{"formula": "uncharged 180° domain wall in an SnS-type monolayer of SnGeTe₂ (Ge and Te above, Sn and Te below)", "case": "started on a row with a lower metal, two walls per 10 cells", "xc": "r2SCAN+rVV10", "remark": "not checked against measurements; the wall may be at a saddle, and functionals differ widely", "domain wall energy (negative if stripe domains are favored) [meV/Å]": 63.45, "domain-wall width from the steepest row-to-row gradient [Å]": 5.7, "max. polar off-centering between DWs divided by the monodomain value": 0.99}
{"formula": "an uncharged 180° domain wall in an SnS-type monolayer of Sn2SeTe (Sn and Se above, Sn and Te below)", "case": "started on a row with a lower metal, two walls per 10 cells", "xc": "DFT-LDA", "remark": "not checked against measurements; the walls overlap; the wall may be at a saddle, and functionals differ widely", "domain wall energy (negative if stripe domains are favored) [meV/Å]": 8.82, "max. polar off-centering between DWs divided by the monodomain value": 0.89}
{"formula": "an uncharged 180° domain wall in an NbOI2-type monolayer of NbOF2", "case": "started between two pairs of chains, two walls per 2 cells", "xc": "DFT (PBEsol)", "remark": "not checked against measurements; the wall may be at a saddle, and functionals differ widely", "domain wall energy (negative if stripe domains are favored) [meV/Å]": -0.96, "max. polar off-centering between DWs divided by the monodomain value": 1.08}
{"formula": "uncharged 180° domain wall in an NbOI2-type monolayer of NbOClI (Cl above, I below)", "case": "started within a pair of chains, two walls per 2 cells", "xc": "DFT (PBEsol)", "remark": "not checked against measurements; the wall may be at a saddle, and functionals differ widely", "domain wall energy (negative if stripe domains are favored) [meV/Å]": 0.06, "max. polar off-centering between DWs divided by the monodomain value": 0.97}
{"formula": "an uncharged 180° domain wall in an SnS-type monolayer of Ge2SSe (Ge and S above, Ge and Se below)", "case": "started on a row with a lower metal, two walls per 6 cells", "xc": "DFT (PBEsol)", "remark": "not checked against measurements; the wall may be at a saddle, and functionals differ widely", "domain wall energy (negative if stripe domains are favored) [meV/Å]": 43.23, "max. polar off-centering between DWs divided by the monodomain value": 0.84}